First-principles data

h-BN (space group P63/mmc), N on B's site, at the measured lattice, charge +1, spin 1/2, about D3h symmetry, nucleus: B with 3 N at 1.42 to 1.48 Å, 2.5 Å from the atom with the most spin, mean of 6 alike by DD-PBE0 on HSE06 geometries → isotropic ¹¹B hyperfine coupling a -3.62 MHz, axial ¹¹B hyperfine coupling b (A∥ = a + 2b) 0.81 MHz, quadrupole coupling eQVzz/h of ¹¹B 3.45 MHz, net spin on the atom (in its Voronoi cell) 0.011 electrons